First-principles data

Crystal  Case  Method  Remark  O 1s binding energy (referenced to the vacuum level of the adsorbate-free surface, calibrated to one measured line) [eV]  O 1s core-level shift with respect to the substrate line [eV]
a-SiO₂ (4.1 OH/nm²)  O atom (in a molecule with no bond to the surface; bonded to H and S; donating an H bond to O) of intact adsorbed MeSO3H, adsorbed at a surface density of 0.69 × 10¹⁴ per cm²  HSE06 ΔSCF on r²SCAN+rVV10 geometries  its lab check passed, but had no case like this; one small patch, and a learned potential made the glass; the surface is metastable, as it has a lower form  539.17  1.00